Computed values

Compound	Space group	System	lab value	Method	Remark	Calculated electronic band gap [eV]
Ra₂Si	Fm-3m	(111)-oriented surface, slab thickness = 9.3 Å	-	HSE06	doubtful: the gap is so narrow that the bands may be crossed or inverted	0.07
potassium aurate	Cmcm	(100)-oriented surface, slab thickness = 8.7 Å	-	r2SCAN	-	1.45
CuIn₃La₃Pt₂	P-62m	-	-	AM05	-	0.00
N₃NbTiZr	C2/c	(010)-oriented surface, slab thickness = 14.0 Å	-	HSE06	-	0.00
BaI₂O₆	C2/c	(110)-oriented surface, slab thickness = 12.3 Å	-	HSE06	-	5.20
Br₃K₂Tl	Immm	(010)-oriented surface, slab thickness = 13.1 Å	-	HSE06	-	4.83
GeNi₆Te₂	I4mm	(100)-oriented surface, slab thickness = 7.4 Å	-	optPBE-vdW	-	0.00
BiC₂InNb₄	P-6m2	(11-20)-oriented surface, slab thickness = 6.5 Å	-	HSE06	-	0.00
Fe₂Pd₅Pt₂	C2/m	(010)-oriented surface, slab thickness = 5.7 Å	-	HISS	-	0.00
PuBr3-type neodymium bromide	-	nanosheet, layer count 1	-	HSE06+D3(BJ)	-	2.77
ScZn₆Zr₂	-	slab cut parallel to the (10-10) plane, thickness ≈ 13 Å, indexed as {11-20} in the underlying hexagonal cell, In substituted for the outermost Zn	-	HSE06	-	0.00
AgAlSe₃Zn	P1	-	-	HSE06	-	1.63
CGeSi₃	Imm2	-	-	HSE06	-	0.00
Co2Si	Pnma	(110) surface, 7.3 Å film	bulk Co2Si (Pnma): band gap = 0 eV (metallic, no gap)	HSE06	-	0.00
C₈La	P6/mmm	(10-11)-oriented surface, slab thickness = 9.5 Å	-	r²SCAN+SOC	-	0.00
beta-molybdenum digermanide	I4/mmm	(100)-oriented surface, slab thickness = 6.6 Å	bulk MoGe2 (phase not stated): band gap = 0 eV (metallic, no gap)	HSE06	-	0.00
CoMn₂OS₅	Cm	-	-	HSE12s	-	0.00
CoGeNi₃Si₃	R3	-	-	HISS	-	0.00
MnAuO3	P21/m	-	-	HISS	not the ground state	2.96
Co₂Ge₃O₈	C2/m	(100)-oriented surface, slab thickness = 14.3 Å	-	HSE06	doubtful: two programs disagree under PBEsol	3.67
FeNi₅Pd₂	I4/mmm	(100)-oriented surface, slab thickness = 7.3 Å	-	HSE06	-	0.00
BaGeIrO₆	P312	(11-20)-oriented surface, slab thickness = 5.1 Å	-	HSE06	not the ground state	2.50
FeNiTi₄	Cmmm	(010)-oriented surface, slab thickness = 14.3 Å	-	PBEsol+DMFT	-	0.00
NbPtSi	Pnma	(001)-oriented surface, slab thickness = 11.0 Å	-	r2SCAN	-	0.00